First-principles data

crystal	symmetry	case	functional	remark	result
glassy Nb2O5	-	reaction Nb-O + H2S → Nb-SH + H-O of one molecule with one Nb-O bond, attack on the Nb of an NbO5 unit at one 3.39 Å bond chosen for a low saddle point, leaving O shared by 2 Nb at 113° and 134° to that bond	r2SCAN+rVV10	not checked against measurements; a learned potential made the glass; other bonds change too; the search is unsure in glasses with a metal; counted from a lower form of the glass	insertion energy of the intact molecule from the gas phase to a site beside the bond in the empty glass -0.32 eV
α-quartz GeO2	P3121	Al on Ge's site next to N on O's site, in its lowest form at each charge	HSE06	depends on the cell's size; its two charges lie on unlike sites or axes; not checked against measurements	∂(ε(+1/0) − E_VBM)/∂P 98 meV/GPa; shift per unit pressure of the (+1/0) trap depth measured from the conduction band edge, EC − ET -42 meV/GPa